Computed values

According to ωB97X-D3(BJ), gaseous InH3(OH2)⁺ (doublet, in loosely held pieces, cation of: aquatrihydridoindium) has a shortest In–H interatomic distance of 1.668 Å and an In–O interatomic distance of 2.274 Å. In the lab, Ge (Fd-3m) shows a defect level above the valence band of 0.22 eV (for Ni, first acceptor level) and a defect level below the conduction band of 0.3 eV (for Ni, acceptor). At the r2SCAN with HSE06 band edges level, Ni on Ge's site in diamond-cubic Ge [Fd-3m] (remark: an unsure finite-size correction; spin-orbit coupling matters here, and is left out; less sure for a partly filled d or f shell; this method missed its lab check) shows an ε(0/-1) − Ev of 0.28 eV and an Ec − ε(0/-1) of 0.48 eV. At the r2SCAN-D4//ωB97X-D3(BJ) level, the dissociative attachment of a free electron to WFCl₃ (gas phase, products WFCl₂⁻ and Cl) (remark: not checked against measurements; a ground state's spin is unsure) shows a 0 K thermochemical threshold energy of 2.54 eV. At the detailed balance with unit sticking on rev-vdW-DF2 level, Ni(tmeda)Cl2 adsorbed on Ni/Si-terminated NiSi(111) (tmeda: tetramethylethylenediamine) (remark: this method missed its lab check on binding energies) shows a common logarithm of the desorption rate coefficient k_des in s⁻¹ at 200 °C of -5.9, a common logarithm of the desorption rate coefficient k_des in s⁻¹ at 300 °C of -1.9 and a common logarithm of the desorption rate coefficient k_des in s⁻¹ at 400 °C of 0.8. According to PBEsol, the band of the O-H stretch of hydrogen-bonded OH bonded to two Al (the higher in wavenumber of 2 such; one mode per cell) at the reacting site after the step O-H* + Hf(MeCp)2Me(OMe) → O-Hf(MeCp)2(OMe)* + CH4 on hydroxylated α-Al₂O₃(0001) surface with 15.3 bridging OH groups per nm² (1.4 nm² per periodic cell) (remark: not checked against measurements; the product may have lower forms) has an infrared intensity I⊥ (per cell, field perpendicular to the surface plane) of 180 km/mol. According to LDA, antipolar orthorhombic (Pbca) Hf0.5Zr0.5O2 with Gd on 6.25% of the cation sites and compensating vacancies on 1.56% of the O sites (clamped to the polar phase's (111) plane at -3% biaxial strain, in its own lowest orientation, one quasi-random Hf15Zr15Gd2O63 cell) (remark: not checked against measurements) has a ΔE relative to the polar Pca2_1 film of -9.5 meV per formula unit. According to HISS, a Pt dopant on a Hf site (PtHf) in monoclinic HfZrO₄ [Pc, no. 7] (M_tot = 0 μ_B at q = 0, M_tot = 1 μ_B at q = -1) (remark: the host also self-traps holes; such values missed their lab check) has a vertical emission energy for radiative capture of a hole by the defect in charge state -1 of 1.65 eV and a vertical optical ionization energy, hole to the valence band, initial charge state 0 of 5.44 eV. According to ωB97M-V//ωB97X-D3(BJ), the gas-phase dissociation GaCl2(OPh)⁺ → GaCl2⁺ + OPh (remark: not checked against measurements) has a dissociation energy D_0 of 2.84 eV. According to transition-state theory on optB88-vdW//r2SCAN+rVV10 (no better than guessing on published processes), the initial uptake of methoxo(methyl)bis(methylcyclopentadienyl)hafnium with no inhibitor on pair of bare Cu(111) and, as its reference, amorphous Ta₂O₅ with 4.7 OH/nm² (gas-phase precursor at a pressure of 10 Pa) (remark: r2SCAN+rVV10 missed its lab check on sticking probabilities; first steps on ideal surfaces, not a film's selectivity; one patch of a glass that a learned potential made; the limits are for a further step that takes 1 s or no time; the slab has a lower form; this approach missed its lab check on selectivity; uptake on Cu(111) may be too high) has a lower limit of the common logarithm of the Cu(111)-to-Ta₂O₅ uptake-rate ratio at 150 °C of -10.3, a lower limit of the common logarithm of the Cu(111)-to-Ta₂O₅ uptake-rate ratio at 250 °C of -9.7, a lower limit of the common logarithm of the Cu(111)-to-Ta₂O₅ uptake-rate ratio at 350 °C of -9.3, an upper bound for the uptake rate on Cu(111) relative to that on Ta₂O₅, as log10, at 150 °C of -2.1, an upper bound for the uptake rate on Cu(111) relative to that on Ta₂O₅, as log10, at 250 °C of -3.1 and an upper bound for the uptake rate on Cu(111) relative to that on Ta₂O₅, as log10, at 350 °C of -3.7. At the RPBE level, Ag at the Cu(111)/TiN(111) coincidence interface with Ti-terminated TiN (one impurity atom per 0.66 nm², near-coincidence match of 4:3 surface cells, in-plane rotation 30°, misfit accommodated by straining TiN -2.4% and -2.4%) (remark: the same calculation in r2SCAN missed its lab check; an idealized interface, with no sites tried inside the TiN; the conductor would break within itself first) shows a ΔW_sep per solute atom (Rice-Wang), solute on the TiN fracture surface, negative for embrittlement of -0.82 eV. According to r2SCAN, a Zn atom (bonded to 4 O; to 5 O without the defect; 3.78 Å from the defect) at interstitial H (charge -1; as a hydroxyl; nearest metals Zn at 2.5 Å, In at 2.7 Å, Ga at 2.7 Å, Ga at 2.9 Å and Ga at 3.0 Å) in amorphous In-Ga-Zn oxide (In:Ga:Zn = 2:1:2) (remark: such values missed their lab check; a learned potential made the glass; it may ionize in a larger cell; metals trap two of the electrons, and in HSE06 such forms are almost never as stable as charge +1; includes a lasting rearrangement of the glass) has a ⁶⁷Zn C_Q of 30.4 MHz and an asymmetry parameter of the nuclear quadrupole interaction of 0.14. According to rev-vdW-DF2, W substituting for one Mo atom 2.3 Å beneath the stepped Mo(321) surface (remark: this method missed its lab check on pure metals) has a substitution energy of W for Mo relative to bulk W and bulk Mo of 0.00 eV and an E_segr from a like site at 4.0 Å depth to this site (negative if exothermic) of -0.01 eV. At the harmonic transition-state theory on optB88-vdW//rev-vdW-DF2 level, the surface reaction cyclo[C(CH₂CH₃)(SiCl)CHCHCHCH]* → cyclo[C(CH₂CH₃)(Si)CHCHCHCH]* + Cl* over the Si-terminated (111) plane of NiSi₂ (remark: the same calculation in rev-vdW-DF2 missed its lab check on barriers) shows a log₁₀ of the forward rate constant kf (s⁻¹) at 200 °C of 4.2, a log₁₀ of the forward rate constant kf (s⁻¹) at 300 °C of 6.0, a log₁₀ of the forward rate constant kf (s⁻¹) at 400 °C of 7.2 and a log10 of the reverse rate constant in s⁻¹ at 300 °C, per site at unit coverages of 5.0. According to DD-r2SCAN, a Mn dopant on a Ge site (MnGe) in rutile GeO₂ [P4₂/mnm, no. 136] (ground-state configuration in each charge state) (remark: not checked against measurements) has a relaxation volume in charge state -1 with the Fermi level at the valence band maximum of 5.7 Å³ and a relaxation volume ΔV_rel of the -1 charge state, Fermi energy at the conduction band edge of -2.7 Å³. According to HSE06 on r2SCAN geometries, a hydroxyl's H at an O vacancy holding two H (charge +2) in amorphous multicomponent oxide with In, Ga and Zn cations in a mole ratio of 3:1:2 (remark: such values missed their lab check, which had only other elements; a learned potential made the glass; some sites include a lasting rearrangement of the glass) has a mean abs(C_Q) for ²H over 5 sites of 0.227 MHz, a ²H nuclear quadrupole coupling constant C_Q (absolute value, minimum over 5 sites) of 0.140 MHz, an unsigned quadrupolar coupling C_Q of the ²H nucleus, greatest value among 5 sites of 0.306 MHz and a 1σ spread in the magnitude of C_Q(²H) across 5 sites of 0.067 MHz. At the HSE06 level, an O vacancy near the interface of monoclinic HfO2(001) on amorphous SiO2 (5.9 Å into the monoclinic HfO2 from interface 2, at a site bonded to 3 Hf) (remark: one site in one model; this method missed its lab check) shows a Fermi-contact term A_iso for Hf-177, atom of highest spin density, q = +1 of 134.6 MHz. At the PBEsol ΔSCF on r2SCAN+rVV10 geometries level, an N atom (in C6H20AlN3; bonded to H, 2 C and Al) of reacted Al(NMe2)3 (turned into C6H20AlN3 (with H2 from the slab, on O)) on amorphous SiO₂ with 4.1 OH groups/nm² (adsorbate coverage of 0.69 per nm²) (remark: not checked against measurements; one small patch, and a learned potential made the glass; the surface is metastable, as it has a lower form; other products may be lower) shows a N 1s ΔBE vs. N bonded to 2 C and Al in the gas-phase TDMAA monomer of 3.11 eV. According to ωB97M-V//r2SCAN+rVV10, SiCl₄ adsorbed on bare C(100)-(2×1), symmetric-dimer reconstruction (0.99 intact molecules per nm²) (remark: the same calculation in r2SCAN+rVV10 missed its lab check; at best metastable, as a reacted form is lower in r2SCAN+rVV10) has an E_slab+ads − E_slab − E_ads,free of -0.54 eV. According to r2SCAN+rVV10, layered hexagonal ZnO doped with 4.17 cat% Cd, held flat (cell and ions relaxed to zero stress, single Zn₄₆Cd₂O₄₈ SQS cell) has a Zn effective coordination number of 4.4, an average bond length of Zn of 2.025 Å, a Cd effective coordination number of 4.8, an average bond length of Cd of 2.204 Å, an O effective coordination number of 4.4 and an average bond length of O of 2.030 Å. At the PBEsol on rescaled r2SCAN geometries level, N bound to a monovacancy in cubic Pt [Fm3̄m, no. 225] (N coordination: 4 Pt, incl. E_f(vacancy), N source: NH₃, H₂ released) (remark: not checked against measurements; run without spin, though r2SCAN would give the crystal moments; a site further from the vacancy may bind it more) shows a solution energy E_sol excluding zero-point energy of 3.94 eV and an energy of solution corrected for zero-point vibrations using r2SCAN frequencies of 3.55 eV. According to r2SCAN on r2SCAN+rVV10 geometries, intact adsorbed NF3 on pristine rhodium (111) substrate (adsorbate coverage of 1.01 per nm²) (remark: at best metastable, as a reacted form is lower) has a WF after adsorption of 5.07 eV. At the HSE06+rVV10 on r2SCAN+rVV10 geometries level, single Cs atom on S-deficient freestanding monolayer 1H-WS₂, one S atom removed from the top surface (remark: not checked against measurements) shows an out-of-plane diffusion barrier across the sheet from the top side, from the landing site of 12.93 eV and a bottom-to-top penetration barrier (Eb) from the as-landed adsorbed state of 12.50 eV. According to ωB97M-V//ωB97X-D3(BJ), the gas-phase dissociative electron attachment e⁻ + BCl2(OMe) → BCl(OMe) + Cl⁻ (remark: not checked against measurements) has a 0 K thermochemical threshold energy of 1.65 eV. At the transition-state theory on optB88-vdW//r2SCAN+rVV10 level, the reaction Ru(tmm)(CO)3 → Ru(tmm)(CO)2* + CO* (Ru(tmm)(CO)3 = tricarbonyl(trimethylenemethane)ruthenium) at a full inhibitor layer of butanethiol (bound by BuSH → C4H9S* + H*; 5.1 per nm²) on bare C54-TiSi2(001) (1.57 nm² cell, gas at 10 Pa) (remark: not checked against measurements; a surface atom is drawn up, over an unknown barrier; from a constrained structure, not a true saddle; other bonds change too; the final products' energy is unknown; the slab has a lower form; with estimated vibrations) shows a log10(net TOF / s⁻¹) at 150 °C, without competing reactions of -40.6, a log10(net TOF / s⁻¹) at 250 °C, without competing reactions of -33.3 and a log10(net TOF / s⁻¹) at 350 °C, without competing reactions of -28.3.